We ran PBEsol on nitrogen substituting for sulfur adjacent to the hydrogen interstitial in molybdenite (MoS2) [P63/mmc] (2H polytype, at the measured lattice, charge 0, C3v symmetry) and found that its bond length N-H (at the defect) is 1.030 Å.
When Ni(Me-amd)2 adsorbed on Si-terminated NiSi2(111) (Me-amd: N,N'-dimethylacetamidinate) is calculated with optB88-vdW//rev-vdW-DF2 (remark: the same calculation in rev-vdW-DF2 missed its lab check on binding energies), the harmonic free energy of adsorption at 10 Pa (200 °C) is -2.36 eV, the harmonic free energy of adsorption at 10 Pa (300 °C) is -2.01 eV and the harmonic free energy of adsorption at 10 Pa (400 °C) is -1.66 eV.
When a free-standing 0.67 nm thick (111) film of Ir [Fm-3m] (3 atomic layers, with 7.8 F atoms/nm² adsorbed in an ordered layer on the top face, 300 K, current along [10-1]) is calculated with RPBE on rescaled r2SCAN geometries (remark: not checked against measurements), the ballistic conductance per width is 13.3 G₀/nm, the ballistic conductance per cross-sectional area is 1.54 ×10¹⁵ S/m², the ratio to the bulk's ballistic conductance per area is 0.770, the ratio to the bulk's conductivity (at the same constant relaxation time) is 0.568 and the ratio to the clean film's ballistic conductance (along the same crystal direction) is 0.740.
We ran ωB97M-V//ωB97X-D3(BJ) on the gas-phase ion-pair formation e⁻ + ZrF2(NMe2)2 → ZrF2(NMe2)⁺ + NMe2⁻ + e⁻ (remark: not checked against measurements) and found that its thermochemical threshold energy at 0 K is 9.94 eV.
We ran r2SCAN on an O atom (bonded to 3 In; 2.88 Å from the defect) at an O vacancy holding one H (charge +1; as H on metal; the missing O was bonded to 3 In and 1 Ga; nearest metals Ga at 1.9 Å, In at 2.2 Å, In at 2.4 Å, In at 2.6 Å and Ga at 3.6 Å) in InGaZnO4 in the amorphous state (remark: not checked against measurements; a learned potential made the glass; without the cell's charged background, about 0.2 eV higher per unit of positive charge; with the core hole its sign may differ) and found that its initial-state O 1s binding-energy shift (relative to its element's mean in the defect-free film) is -0.48 eV and its initial-state O 1s binding-energy shift (relative to the same atom without the defect) is 0.08 eV.
When Al+Nb co-substituted HfO2 with the tetragonal P42/nmc structure (cation-site fractions: 6.25% Al, 6.25% Nb) (stress-free, one quasi-random Hf28Al2Nb2O64 cell) is calculated with r2SCAN+rVV10 (remark: not checked against measurements; the tetragonal cell is distorted, and is tetragonal only on average), the shortest edge of the pseudocubic cell is 5.025 Å, the middle edge of the pseudocubic cell is 5.057 Å and the longest edge of the pseudocubic cell is 5.219 Å.
When an ordered alloy with Fe on 1 of 8 Al sites in AlN [P63mc] (wurtzite structure, neutral Al7FeN8 cell of symmetry P3m1, in shear on (10-10) along [-12-10], other stresses relaxed) is calculated with PBEsol, the true shear stress (at 1.4% shear strain) is 1.53 GPa, the true shear stress (at 3.5% shear strain) is 3.79 GPa, the true shear stress (at 7% shear strain) is 7.33 GPa, the true shear stress (at 10.5% shear strain) is 10.5 GPa, the true shear stress (at 14% shear strain) is 13.0 GPa and the true shear stress (at 17.5% shear strain) is 14.7 GPa.
When Cl–H bond scission in HCl* to give Cl* and H* on Si-terminated tetragonal MoSi2(112) in the presence of 14.5 preadsorbed O per nm² (1.24 nm² cell) is calculated with harmonic transition-state theory on r2SCAN+rVV10//rev-vdW-DF2 (remark: the same calculation in rev-vdW-DF2 missed its lab check on clean surfaces' barriers; the surface itself rearranges; the layer rearranges into a higher form than its reference, and a lower one may exist; the layer has a lower arrangement that the search missed; may include a further rebuilding of the surface), the log10 of the backward rate constant in s⁻¹ (300 °C, per site at unit coverages) is -5.7.
We ran harmonic transition-state theory on optB88-vdW//rev-vdW-DF2 on the surface reaction NH2(ads) + O(ads) → NH(ads) + OH(ads) on Al/Ir-terminated IrAl(110) (remark: the same calculation in rev-vdW-DF2 missed its lab check on barriers) and found that its log10 of the forward rate constant in s⁻¹ (200 °C, per site at unit coverages) is 2.8, its log10 of the forward rate constant in s⁻¹ (300 °C, per site at unit coverages) is 4.6, its log10 of the forward rate constant in s⁻¹ (400 °C, per site at unit coverages) is 5.8 and its log10 of the backward rate constant in s⁻¹ (300 °C, per site at unit coverages) is 5.8.
When FeSi-type AlPt (r2SCAN structure) is calculated with r2SCAN + SOC, the product ρλ of resistivity and mean free path (constant mean free path) is 39.2 ×10⁻¹⁶ Ω m².
When the reaction O-H* + RuO4 → O-RuO3(OH)* at a full inhibitor layer of butylphosphonic acid (bound by BuPO3H2 + OH* → PC4H10O3* + H2O; 3.4 per nm²), less one molecule per cell, on amorphous SiO2 with 4.1 OH per nm² (1.45 nm² cell) is calculated with r2SCAN+rVV10 (remark: not checked against measurements; one patch of a glass that a learned potential made; the slab has a lower form), the reaction energy (from the separated reactants to the adsorbed products) is 0.62 eV.
We ran LAK on AuNi2Sn4 [R-3m] (r2SCAN structure) and found that its ballistic conductance per area (across the (0001) plane) is 0.369 ×10¹⁵ S/m², its ballistic conductance per area (across the (10-10) plane) is 0.623 ×10¹⁵ S/m², its ballistic conductance per area (across the (11-20) plane) is 0.602 ×10¹⁵ S/m² and its ballistic conductance per area (across the (10-11) plane) is 0.621 ×10¹⁵ S/m².